formula, system, method, remark, segregation energy from a substitutional site in bulk CoSi2 (negative if bound) [eV]
molybdenum substituted for silicon at the coincidence interface between silicon-terminated CoSi2(111) and tantalum-terminated WC-structured TaN(0001), "substituting on the most open Si site, one solute atom per 0.86 nm², matched at 7:12 surface cells, rotated by 10.9°, TaN strained by -2.2% and -2.2%", DFT-r2SCAN, "not checked against measurements; an idealized interface, with no sites tried inside the TaN; may depend strongly on the coverage", 1.28